First-principles data

A Cl atom (in C10H10ClHf; bonded to Hf; accepting 2 H bonds from O) of the adsorbed product of the step O-H* + HfCp2Cl2 → O-Hf(C5H5)2Cl* + HCl on α-cristobalite SiO2(101) with 4.9 single silanols per nm² (coverage 0.61 per nm²) was studied in r²SCAN on r²SCAN+rVV10 geometries (remark: the product may have lower forms), where its ground-state Bader charge of Cl equals -0.68 e, its Bader charge on Cl in the core-hole state, including the charge of the hole equals 0.04 e and its screening electrons gained by the adsorbate with the core hole (Bader count, which overstates charge transfer) equals 0.13.